near-interfacial V_O in an amorphous Al2O3/InGaZn4O7 bilayer, both layers amorphous, 2.6 Å into the amorphous InGaZn4O7 from interface 2, at a site bonded to 3 In / DFT-HSE06 (remark: one site in one model; shallow levels aren't counted; a lower structure may be missing) / stable charge state at the VBM of amorphous InGaZn4O7: 2 e / stable charge state with the Fermi level at the conduction band minimum of a-InGaZn4O7: 0.00 e